DFT results

Si(111) with singly terminated top-layer atoms (7.8 per nm² carrying F instead of Cl, any others keeping Cl), recoil ejection of SiF from the surface, COM kick to SiF along the outward normal, E_recoil = 7.584 eV, 3 Si-Si bonds to slab, group's Si at depth 1.61 Å from topmost atom, A_cell = 1.15 nm², T = 0 K, one run / r2SCAN molecular dynamics / peak force opposing SiF ejection 4.63 eV/Å / Δz of SiF at F_max 1.11 Å / ejection angle from the surface normal as the SiF clears the surface 1 degrees / surface-parallel component of the SiF translational energy at escape 0.00 eV / rotational and vibrational kinetic energy of SiF on leaving the surface 0.03 eV / lattice kinetic energy as the departing SiF clears the slab 0.70 eV
a-Si3N4 with F and NH after structural rearrangement, recoil ejection of SiF from the surface, single trajectory, recoil energy 16.52 eV, whole SiF group kicked along the outward surface normal, 3 Si–N bonds to the surface, group's Si atom 1.49 Å below the topmost atom, 1.16 nm² cell, 0 K / r2SCAN molecular dynamics (remark: a learned potential made the glass) / peak force opposing SiF ejection 9.27 eV/Å / Δz of SiF at F_max 1.02 Å / ejection angle from the surface normal as the SiF clears the surface 47 degrees / surface-parallel component of the SiF translational energy at escape 1.11 eV / rotational and vibrational kinetic energy of SiF on leaving the surface 0.13 eV / lattice kinetic energy as the departing SiF clears the slab 1.46 eV